Computed values

1. hydroxylated monoclinic ZrO2(-111) with 4.5 bridging OH nm⁻², MoO2Cl2 adsorbed on a full inhibitor layer of acetylacetone (enol) (bound by Hacac + OH* → C5H7O2* + H2O; 3.0 per nm²), 1.33 nm² cell, gas at 10 Pa: transition-state theory on optB88-vdW//r²SCAN+rVV10 (remark: not checked against measurements; with estimated vibrations) log₁₀ of the equilibrium fractional surface coverage of the undissociated molecule at 400 °C, reactions excluded -9.1
2. bare Ru(0001), tetrakis(dimethylamido)titanium adsorbed on a full inhibitor layer of aniline (bound by aniline → C6H6N* + ½ H2; 1.9 per nm²), less one molecule per cell,, 1.57 nm² cell, gas at 10 Pa: transition-state theory on rev-vdW-DF2//r²SCAN+rVV10 (remark: not checked against measurements; with estimated vibrations) log₁₀ of the equilibrium fractional surface coverage of the undissociated molecule at 250 °C, reactions excluded 0.0
3. pristine amorphous HfO2, aniline adsorbed, 1.19 nm² cell, gas at 10 Pa: transition-state theory on r²SCAN+rVV10 (remark: one patch of a glass that a learned potential made) log₁₀ of the equilibrium fractional surface coverage of the undissociated molecule at 250 °C, reactions excluded 0.0
4. a-SiO2 (4.1 OH/nm²), (2,4-dimethylpentadienyl)(ethylcyclopentadienyl)ruthenium adsorbed on a full inhibitor layer of acetic acid (bound by AcOH + OH* → C2H3O2* + H2O; 3.4 per nm²), 1.45 nm² cell, gas at 10 Pa: transition-state theory on r²SCAN+rVV10 (remark: not checked against measurements; crowded by its periodic images; one patch of a glass that a learned potential made; the slab has a lower form; with estimated vibrations) log₁₀ of the equilibrium fractional surface coverage of the undissociated molecule at 250 °C, reactions excluded -8.7
5. a-WO3 surface (4.1 OH nm⁻²) representing the native oxide of tungsten, tetrakis(dimethylamido)hafnium adsorbed on a full inhibitor layer of acetic acid (bound by AcOH + OH* → C2H3O2* + H2O; 3.4 per nm²), 1.46 nm² cell, gas at 10 Pa: transition-state theory on optB88-vdW//r²SCAN+rVV10 (remark: not checked against measurements; may be too low, as electrons probably enter the slab's coarsely sampled conduction band; one patch of a glass that a learned potential made; with estimated vibrations) log₁₀ of the equilibrium fractional surface coverage of the undissociated molecule at 250 °C, reactions excluded -3.5
6. Si(100)-(2×1) with two H per dimer, one on each dimer atom, butanal adsorbed, 1.18 nm² cell, gas at 10 Pa: transition-state theory on ωB97M-V//r²SCAN+rVV10 (remark: not checked against measurements) log₁₀ of the equilibrium fractional surface coverage of the undissociated molecule at 250 °C, reactions excluded -8.7
7. pristine Cu(111), TiBr4 adsorbed, 0.88 nm² cell, gas at 10 Pa: transition-state theory on optB88-vdW//r²SCAN+rVV10 (remark: not checked against measurements) log₁₀ of the equilibrium fractional surface coverage of the undissociated molecule at 250 °C, reactions excluded -1.1
8. clean TiN (100) facet, RuO4 adsorbed on a full inhibitor layer of ethanethiol (bound by EtSH → C2H5S* + ½ H2; 5.0 per nm²), 1.78 nm² cell, gas at 10 Pa: transition-state theory on rev-vdW-DF2//r²SCAN+rVV10 (remark: not checked against measurements; the adsorbed precursor is ionized, so this holds only at about one per cell; with estimated vibrations) log₁₀ of the equilibrium fractional surface coverage of the undissociated molecule at 250 °C, reactions excluded -6.7
9. amorphous Al2O3 with 7.2 OH per nm², Mo(CO)6 adsorbed on a full inhibitor layer of aniline (bound by aniline + OH* → C6H6N* + H2O; 4.5 per nm²), less one molecule per cell,, 1.11 nm² cell, gas at 10 Pa: transition-state theory on ωB97M-V//r²SCAN+rVV10 (remark: not checked against measurements; one patch of a glass that a learned potential made; the slab has a lower form; with estimated vibrations) log₁₀ of the equilibrium fractional surface coverage of the undissociated molecule at 250 °C, reactions excluded -8.5
10. pristine W(110), HfCl4 adsorbed on a full inhibitor layer of 1,2,4-triazole (bound by triazole → C2H3N3*; 2.7 per nm²), 1.48 nm² cell, gas at 10 Pa: transition-state theory on r²SCAN+rVV10 (remark: not checked against measurements; with estimated vibrations) log₁₀ of the equilibrium fractional surface coverage of the undissociated molecule at 250 °C, reactions excluded 0.0
11. a-Si3N4 slab terminated by NH2 (4.3 nm⁻²) and NH (4.3 nm⁻²), tricarbonyl(trimethylenemethane)ruthenium adsorbed on a full inhibitor layer of pivalic acid (bound by tBuCOOH + NH2* → C5H9O2* + NH3; 3.4 per nm²), less one molecule per cell,, 1.16 nm² cell, gas at 10 Pa: transition-state theory on rev-vdW-DF2//r²SCAN+rVV10 (remark: not checked against measurements; one patch of a glass that a learned potential made; the slab has a lower form; with estimated vibrations) log₁₀ of the equilibrium fractional surface coverage of the undissociated molecule at 250 °C, reactions excluded -8.4
12. pristine Mo(110), MoCl5 adsorbed on a full inhibitor layer of diethyl disulfide (bound by Et2S2 → 2 C2H5S*; 2.6 per nm²), less one molecule per cell,, 1.54 nm² cell, gas at 10 Pa: transition-state theory on r²SCAN+rVV10 (remark: not checked against measurements; the inhibitors move aside, over an unknown barrier; with estimated vibrations) log₁₀ of the equilibrium fractional surface coverage of the undissociated molecule at 400 °C, reactions excluded 0.0
13. amorphous TiO2 with 4.1 OH per nm², bis(ethylcyclopentadienyl)ruthenium adsorbed on a full inhibitor layer of bis(dimethylamino)dimethylsilane (bound by SiMe2(NMe2)2 + H* → SiC4H12N* + C2H7N; 2.0 per nm²), 1.46 nm² cell, gas at 10 Pa: transition-state theory on r²SCAN+rVV10 (remark: not checked against measurements; one patch of a glass that a learned potential made; with estimated vibrations) log₁₀ of the equilibrium fractional surface coverage of the undissociated molecule at 250 °C, reactions excluded -7.3
14. pristine Pt(111), tetrakis(dimethylamido)hafnium adsorbed on a full inhibitor layer of butanethiol (bound by BuSH → C4H9S* + ½ H2; 5.4 per nm²), less one molecule per cell,, 1.67 nm² cell, gas at 10 Pa: transition-state theory on rev-vdW-DF2//r²SCAN+rVV10 (remark: not checked against measurements; with estimated vibrations) log₁₀ of the equilibrium fractional surface coverage of the undissociated molecule at 250 °C, reactions excluded -9.5
15. bare C54 TiSi2(001) surface, HfCl4 adsorbed on a full inhibitor layer of 3-hexyne (bound by hexyne → C6H9* + H*; 2.6 per nm²), less one molecule per cell,, 1.57 nm² cell, gas at 10 Pa: transition-state theory on rev-vdW-DF2//r²SCAN+rVV10 (remark: not checked against measurements; the slab has a lower form; with estimated vibrations) log₁₀ of the equilibrium fractional surface coverage of the undissociated molecule at 250 °C, reactions excluded 0.0